tetragonal Cs-Sr-Cd-Bi compound Cs2SrCdBi2 in P-4m2, #115 by r2SCAN => average volume per atom 43.9 Å³ per atom